TaPtGe in No. 11 | HSE06 hybrid DFT | lowest optical phonon frequency at Γ (imaginary shown as negative) 68.05 cm^-1
LuNi3Si2 in No. 191, +1.5% biaxial strain in the (0001) plane | r2SCAN+rVV10 | theoretical E_gap 0.00 eV
WMoIrRh in Pmmm | rev-vdW-DF2 | D(E) averaged from about 0.2 eV below to about 0.2 eV above EF 0.476 states/eV per atom | mean magnitude of the group velocity on the Fermi surface 7.049 10⁵ m/s | G_VRH 174.9 GPa | Young's modulus (Voigt–Reuss–Hill average) 443.8 GPa | Poisson's ratio (Hill) 0.269 | polycrystalline longitudinal sound velocity 5.840 km/s
TiCoNiAl in No. 216 | HSE06 hybrid DFT (remark: doubtful) | net magnetic moment μ 0.50 μB per atom
UPt2In in No. 139 | LDA (VWN) | D(E) averaged from about 0.4 eV below to about 0.4 eV above EF 1.762 states/eV per atom | largest local magnetic moment (spin contribution) 1.305 μB
BaMg2LaCu in No. 123 | HSE06 hybrid DFT | theoretical E_gap 0.00 eV
anatase hafnia in No. 141 | r2SCAN meta-GGA (remark: doubtful) | relative energy (fluorite-type polymorph taken as zero) -53.95 meV/atom
ordered In0.25Al0.75S in No. 186, +3% biaxial strain in the (0001) plane | r2SCAN+D3(BJ) (remark: doubtful: two programs disagree under rev-vdW-DF2) | strain-induced change in total energy 16.20 meV/atom
RuCo4Ni3 in Pmmm | DFT-LDA | D(E) averaged from about 0.2 eV below to about 0.2 eV above EF 1.580 states/eV per atom | spin polarisation near the Fermi level -23.55 % | largest local magnetic moment (spin contribution) 1.530 μB
3R-AgScO2 | HSE06 hybrid DFT | elastic stiffness constant C13 78.23 GPa | elastic stiffness constant C33 347.8 GPa | elastic stiffness constant C44 12.85 GPa | Poisson's ratio (Hill) 0.358
Mn2Ag5Ga in No. 55 | r2SCAN meta-GGA (remark: not the ground state) | bulk modulus 96 GPa
Pu2Pt2Sn in P4/mbm | HSE06 hybrid DFT | mean atomic volume 23.1 Å³ per atom